LaPtBi2 [P4/nmm]
functional: SevenNet-l3i5 (machine-learned potential)
enthalpy of formation: -0.7 eV atom⁻¹

Sn3PtS6Se2 [P3m1]
functional: TM
CBM effective mass: 0.53 m_0

Ag5Cu [P4/mmm, no. 123]
functional: r²SCAN+SOC
enthalpy of formation: 0.0 eV atom⁻¹

Ca2NiP [Amm2]
functional: optB88-vdW
remark: doubtful: it includes the strain energy of another functional's geometry
enthalpy of formation: -0.8 eV atom⁻¹

ScIn2AlN4 [Pmm2]
functional: r²SCAN+D3(BJ)-ATM
hole effective mass (harmonic mean over directions): 0.533 m_0

TiSiC2 [P3m1, no. 156], uniaxially strained by -3% along [0001], zero transverse strain
functional: PET-MAD-S 1.6 (machine-learned potential)
energy relative to the unstrained structure: 7.873 meV/atom
uniaxial stress (+ tensile, − compressive): -6.956 GPa

Li2GeSe2Te [Imm2, no. 44]
functional: PET-OMAD-S (machine-learned potential)
remark: without LO-TO splitting
ω_max(Γ): 376 cm⁻¹

Sr2FeWO6 [Fm-3m]
functional: r2SCAN meta-GGA
net magnetic moment μ: 0.4 μB per atom

ordered Mg0.5Cd0.5S0.5Se0.5 [P3m1, no. 156], at 8 gigapascals
functional: r2SCAN meta-GGA
calculated bandgap energy: 2.2 eV

ZnGa2 [Fm-3m]
functional: HSE06 hybrid DFT
enthalpy of formation: 0.1 eV atom⁻¹

Li2Cd2PSb [R3m]
functional: r2SCAN meta-GGA
average volume per atom: 22 Å^3/atom

MgScPtRh [F-43m, no. 216]
functional: DFT-LDA
enthalpy of formation: -1.0 eV atom⁻¹

CsRbOsO4 [I-4, no. 82]
functional: HSE06 hybrid DFT
calculated min. direct gap: 2.821 eV
G_Hill: 3.50 GPa
Hill Young's modulus EH: 9.71 GPa
elastic stiffness coefficient c11: 25.66 GPa
elastic stiffness coefficient c12: 10.98 GPa
elastic stiffness coefficient c13: 10.22 GPa

TiNiCu [Cmcm]
functional: DFT (PBEsol)
remark: without LO-TO splitting
ω_max(Γ): 266 cm⁻¹

ZrSnSe2Te2 [P3m1, no. 156]
functional: r²SCAN+rVV10
average volume per atom: 29 Å^3/atom

Cs4Au2BiSb [Amm2, no. 38]
functional: HSE06 hybrid DFT
calculated min. direct gap: 1.515 eV
hole effective mass (harmonic mean over directions): 1.266 m_0
G_Hill: 4.33 GPa
Hill Young's modulus EH: 11.65 GPa
Poisson's ratio (Hill): 0.346
vL (polycrystal): 1.765 km/s

ZrNbAlC [P63mc, no. 186]
functional: HSE06 hybrid DFT
average volume per atom: 16 Å^3/atom

IrPd [R-3m, no. 166]
functional: DFT-LDA
ρλ perpendicular to the c-axis: 4.664 10⁻¹⁶ Ω m²
c-axis resistivity–mean free path product: 4.180 10⁻¹⁶ Ω m²

TiTaIr2 [Pm]
functional: SevenNet-l3i5 (machine-learned potential)
remark: doubtful
enthalpy of formation: -0.7 eV atom⁻¹

Nb3Se [Pm-3n]
functional: PET-OMAD-S (machine-learned potential)
G_Hill: 80.80 GPa
Hill Young's modulus EH: 207.4 GPa
elastic stiffness coefficient c11: 279.8 GPa
elastic stiffness coefficient c12: 99.87 GPa
elastic stiffness coefficient c44: 75.21 GPa
highest zone-center phonon frequency of the computed cell: 260.1 cm⁻¹

double perovskite Ba2ScTaO6 [Fm-3m, no. 225]
functional: MACE-MPA-0 (machine-learned potential)
enthalpy of formation: -3.3 eV atom⁻¹

CuZn2Ga [P4/mmm, no. 123]
functional: HISS
minimum optical phonon frequency ω_min at the Γ point (imaginary modes negative): 104.8 cm⁻¹

AlB5N6 [P3m1, no. 156]
functional: r²SCAN-L
calculated min. direct gap: 5.051 eV

Ru5Al2 [R-3m, no. 166], cell parameters taken from Fe5Al2
functional: r2SCAN meta-GGA
N(E) within ~0.2 eV of EF: 0.626 states/eV per atom
near-EF spin polarization: 4.94 %
max. atomic spin moment ms: 1.300 Bohr magnetons